Simulation summary

Crystal & Space group & Method & Remark & Formation energy per atom [eV/atom] & experimental value \\
\hline
K$_2$SnBr$_4$ & C2/m & DFT (PBEsol) & - & -1.4 & - \\
MnCo5Ni4 & Pmmm & hybrid DFT (HSE06) & doubtful & -0.1 & - \\
KRbGeI$_4$ & Cmcm & DFT (r2SCAN) & - & -1.2 & - \\
copper iron disulfide & I$\bar{4}$2d & PET-OMat-S (machine-learned potential) & not the ground state & -0.3 & formation enthalpy = -190.4 kJ/mol (tetragonal, 298 K) \\